With r²SCAN, we obtain for a Ru atom occupying a Si lattice site (RuSi) in trigonal TaSi2 (P3212) (1 of 18 replaced) an energy of substitution of 1.60 eV.

Calculations on a Bi atom occupying a S lattice site (BiS) (site 1 of 4) in 8H-ZnS (P63mc) (1 of 32 replaced) with r²SCAN yield an energy of substitution of 3.97 eV.

With N12, we obtain for a (11-20) slab of trigonal Al2B2P3As (P3m1) (8.8 Å thick film) an ionization energy of 4.87 eV.

Calculations on a (11-20) slab of hexagonal SrPdP (P63/mmc) (4.1 Å thick film) with r²SCAN+SOC (remark: doubtful: it includes the strain energy of another functional's geometry) yield a surface energy γ of 1.05 J/m2.

With GGA-PBEsol, we obtain for a neutral K vacancy in KNa2Au3As2 (R-3m) (32-atom cell, from the pure elements) an E_f of 1.81 eV.

With GGA-PBEsol, we obtain for a neutral N interstitial in YNi11Si (C2/m) (26-atom cell) a displacement d_max of the most displaced host atom of 0.068 Å.

With r²SCAN+rVV10, we obtain for hexagonal CaLaPt2Ni6B2 (P6/mmm) (remark: doubtful: the average over energy may be far from the value at the Fermi level itself, and can even change the other way) a density of electronic states g(E) within roughly 0.4 eV on either side of the Fermi level of 0.400 states/eV per atom.

Calculations on trigonal SrMgAlSi3 (P3m1) with r²SCAN yield a crystal density of 3.076 g/cm³, an average nearest-neighbor distance of 2.678 Å, a cell parameter a of 4.511 Å, a lattice parameter c of 6.835 Å, a mean Si–neighbor distance (7 nearest neighbors) of 2.718 Å and a mean Al–neighbor distance (7 nearest neighbors) of 2.715 Å.

With GGA-PBEsol, we obtain for the (110) surface of YZr2Ga (Cmcm) (8.3 Å film) a surface energy γ of 1.65 J/m2.

Calculations on monoclinic HfScAl3 (C2) with PET-OMat-S (machine-learned potential) yield a bulk elastic modulus of 93 GPa.

Calculations on a neutral O-site vacancy (VO) (site 2 of 5) in monoclinic Cd5B3O9Cl (Cm) (pure-element reservoirs, 36-atom supercell) with MACE-MPA-0 (machine-learned potential) yield an E_f of 4.58 eV.

With optPBE-vdW, we obtain for Ir4Rh5Ni (P4/mmm) a net magnetic moment μ of 0.00 μB per atom.

With BEEF-vdW, we obtain for tetragonal YAgS2 (P-421m) a calculated E_g of 1.40 eV.

Calculations on a (100) slab of tetragonal Nb2Si (I4/mcm) (12.3 Å thick film) with r²SCAN yield a surface energy γ of 3.10 J/m2.

Calculations on tetragonal Mg4Co3IrSn4 (I-42m) with r²SCAN (remark: doubtful: the cell isn't fully relaxed) yield an E_f of -0.12 eV per atom.

With GGA-PBEsol, we obtain for monoclinic Fe2Pt2Cu5Ni (Pm) a mean Ni–neighbor distance (12 nearest neighbors) of 2.549 Å and a mean Cu–neighbor distance (12 nearest neighbors) of 2.577 Å.

Calculations on hexagonal Zr4SnC2Sb (P-6m2) with MS0 (remark: doubtful: it includes the strain energy of another functional's geometry) yield an E_f of -0.86 eV per atom.

With r²SCAN+D3(BJ)-ATM+SOC, we obtain for a (001) slab of orthorhombic TaRh2 (Cmcm) (9.7 Å thick film) a density of electronic states g(E) within roughly 0.2 eV on either side of the Fermi level of 0.659 states/eV per atom.

Calculations on a neutral Pt-site vacancy (VPt) (5-fold site) in tetragonal Y2Pt3AuGa4 (P-4m2) (pure-element reservoirs, 30-atom supercell) with SevenNet-l3i5 (machine-learned potential) yield an E_f of 1.98 eV.

Calculations on triclinic In5AlPSb5 (P1) with HSE yield a calculated maximum bandgap in the neighbourhood of the Fermi energy of 0.367 eV and a calculated HOMO-LUMO energy gap ΔE_HL of 0.367 eV.

Calculations on a two-dimensional crystal of rhombohedral InS (R-3m) (2-layer) with OFR2 yield a hole effective mass (harmonic mean over directions) of 5.048 m_0.

With HSE12s, we obtain for a (010) slab of monoclinic HfPdSi (P21/m) (3.9 Å thick film) a calculated E_g of 0.42 eV.

Calculations on a neutral Mo-site vacancy (VMo) (8-fold site) in monoclinic Ti2Mo4Si5 (C2/c) (pure-element reservoirs, 44-atom supercell) with HSE (remark: doubtful: it includes the strain energy of another functional's geometry) yield an E_f of 0.99 eV.

With MACE-MPA-0 (machine-learned potential), we obtain for a neutral C-on-Ga antisite in YFe2Ga2C (P4/mmm) (24-atom cell, from the pure elements) an E_f of 2.13 eV.

With r²SCAN, we obtain for a (11-20) slab of hexagonal SrPtAs (P-6m2) (6.4 Å thick film) an average nearest-neighbor distance of 2.675 Å, a film thickness (nucleus to nucleus) of 4.442 Å and a minimum interatomic distance of 2.396 Å.

Calculations on a Pb atom occupying a Ga lattice site (PbGa) (site 2 of 2) in trigonal Sc9Ga3O2 (P-3m1) (1 of 6 replaced) with N12 yield a density of electronic states g(E) within roughly 0.4 eV on either side of the Fermi level of 0.913 states/eV per atom.

With r²SCAN, we obtain for a Ni atom occupying a Co lattice site (NiCo) in tetragonal W2IrCo (P4/mmm) (1 of 8 replaced) a cell parameter a of 3.807 Å, a lattice parameter c of 3.850 Å, an average bond length at the dopant site (12 nearest neighbors) of 2.709 Å and a volumetric strain based on volume per atom of 0.069 %.

With HSE, we obtain for a Sb atom occupying a Te lattice site (SbTe) (site 2 of 3) in monoclinic Mg2Cd3Se2Te3 (Cm) (1 of 9 replaced) a calculated maximum bandgap in the neighbourhood of the Fermi energy of 1.348 eV and a calculated HOMO-LUMO energy gap ΔE_HL of 0.000 eV.

With r²SCAN, we obtain for Cu substituting for Si in C40 CrSi2 (P6222) (1 in 18) an energy of substitution of 0.93 eV.

With HSE, we obtain for a (100) slab of monoclinic ordered RbCl0.8I0.2 (C2/m) (20.5 Å thick film) a surface energy γ of 0.23 J/m2.

With GGA-PBEsol, we obtain for monoclinic Ni8Cu3 (C2/m) a minimum interatomic distance of 2.425 Å.

Calculations on a (100) slab of orthorhombic antiperovskite Ba3GeO (15.1 Å thick film) with r²SCAN+rVV10 yield an ionization energy of 1.81 eV.